Simulation summary

1. Ba₃AgAuO₅ (C2/c): r²SCAN density-of-states mass of the electrons 8.69 mₑ, electron mass in the lightest direction 1.80 mₑ, electron mass in the heaviest direction 29.93 mₑ, electrons' distance to the next band at their edge 1.33 eV, density-of-states mass of the holes 7.71 mₑ, hole mass in the lightest direction 0.32 mₑ
2. copper tungsten sulfide (Cu₂WS₄) (P-42m): r2SCAN+D4 density-of-states mass of the electrons 1.78 mₑ, electrons' least distance to the next band, among the states near their edge 0.47 eV, electron mass in the lightest direction 0.81 mₑ, electron mass in the heaviest direction 1.36 mₑ, electrons' distance to the next band at their edge 0.69 eV, density-of-states mass of the holes 2.39 mₑ
3. ordered Ga₀.₅Al₀.₅N (Pna2₁): r²SCAN density-of-states mass of the electrons 0.27 mₑ, electron mass in the lightest direction 0.26 mₑ, electron mass in the heaviest direction 0.29 mₑ, electrons' distance to the next band at their edge 2.33 eV, density-of-states mass of the holes 1.89 mₑ, hole mass in the lightest direction 0.74 mₑ
4. BiSbI₂ (C2/m): r2SCAN+D4 density-of-states mass of the electrons 0.51 mₑ, electrons' least distance to the next band, among the states near their edge 0.02 eV, electron mass in the lightest direction 0.13 mₑ, electron mass in the heaviest direction 5.13 mₑ, electrons' distance to the next band at their edge 0.11 eV, density-of-states mass of the holes 0.77 mₑ
5. CaAlSnN3 (R3m): r²SCAN density-of-states mass of the electrons 1.16 mₑ, electron mass in the lightest direction 0.40 mₑ, electron mass in the heaviest direction 0.90 mₑ, electrons' distance to the next band at their edge 2.52 eV, density-of-states mass of the holes 8.83 mₑ, hole mass in the lightest direction 1.37 mₑ
6. TlSbAs4S2 (Pc): r2SCAN+rVV10 density-of-states mass of the electrons 0.64 mₑ, electron mass in the lightest direction 0.17 mₑ, electron mass in the heaviest direction 0.84 mₑ, electrons' distance to the next band at their edge 1.11 eV, density-of-states mass of the holes 4.01 mₑ, hole mass in the lightest direction 0.61 mₑ
7. YSBr (Pmmn): r²SCAN density-of-states mass of the electrons 1.32 mₑ, electron mass in the lightest direction 0.62 mₑ, electron mass in the heaviest direction 1.73 mₑ, electrons' distance to the next band at their edge 0.40 eV, density-of-states mass of the holes 1.33 mₑ, hole mass in the lightest direction 0.28 mₑ
8. cinnabar-type mercury oxide (P3₁21): r²SCAN density-of-states mass of the electrons 2.35 mₑ, electron mass in the lightest direction 0.59 mₑ, electron mass in the heaviest direction 2.57 mₑ, electrons' distance to the next band at their edge 2.29 eV, density-of-states mass of the holes 6.67 mₑ, hole mass in the lightest direction 1.60 mₑ
9. Ba2CdTe3 (Pnma): r2SCAN+rVV10 density-of-states mass of the electrons 0.54 mₑ, electron mass in the lightest direction 0.24 mₑ, electron mass in the heaviest direction 1.38 mₑ, electrons' distance to the next band at their edge 0.11 eV, density-of-states mass of the holes 1.06 mₑ, hole mass in the lightest direction 0.62 mₑ
10. LiAuI₄ (P2₁/c): r2SCAN+D4 density-of-states mass of the electrons 1.17 mₑ, electrons' least distance to the next band, among the states near their edge 0.54 eV, electron mass in the lightest direction 0.49 mₑ, electron mass in the heaviest direction 3.05 mₑ, electrons' distance to the next band at their edge 0.74 eV, density-of-states mass of the holes 4.37 mₑ
11. RbLiSnO₂ (C2/m): r²SCAN density-of-states mass of the electrons 1.03 mₑ, electron mass in the lightest direction 0.67 mₑ, electron mass in the heaviest direction 2.60 mₑ, electrons' distance to the next band at their edge 1.71 eV, density-of-states mass of the holes 3.76 mₑ, hole mass in the lightest direction 2.13 mₑ
12. In₃AsSe₃ (Pmm2): r2SCAN+rVV10 density-of-states mass of the electrons 0.12 mₑ, electron mass in the lightest direction 0.11 mₑ, electron mass in the heaviest direction 0.15 mₑ, electrons' distance to the next band at their edge 1.58 eV, density-of-states mass of the holes 2.09 mₑ, hole mass in the lightest direction 0.36 mₑ
13. magnesium germanium nitride (MgGeN₂) (I-42d): r²SCAN density-of-states mass of the electrons 0.25 mₑ, electron mass in the lightest direction 0.24 mₑ, electron mass in the heaviest direction 0.27 mₑ, electrons' distance to the next band at their edge 0.74 eV, density-of-states mass of the holes 1.32 mₑ, hole mass in the lightest direction 0.87 mₑ
14. KSnSb (P3m1): r2SCAN+rVV10 density-of-states mass of the electrons 0.87 mₑ, electron mass in the lightest direction 0.20 mₑ, electron mass in the heaviest direction 0.36 mₑ, electrons' distance to the next band at their edge 1.73 eV, density-of-states mass of the holes 0.88 mₑ, hole mass in the lightest direction 0.14 mₑ
15. Li₄CaN₂ (I4₁/amd): r²SCAN density-of-states mass of the electrons 0.33 mₑ, electron mass in the lightest direction 0.30 mₑ, electron mass in the heaviest direction 0.36 mₑ, electrons' distance to the next band at their edge 1.55 eV, density-of-states mass of the holes 6.52 mₑ, hole mass in the lightest direction 2.26 mₑ
16. corderoite (Hg₃S₂Cl₂): r²SCAN density-of-states mass of the electrons 0.371 mₑ, electron mass in the lightest direction 0.379 mₑ, electron mass in the heaviest direction 0.379 mₑ, electrons' distance to the next band at their edge 0.88 eV, density-of-states mass of the holes 8.531 mₑ, hole mass in the lightest direction 2.605 mₑ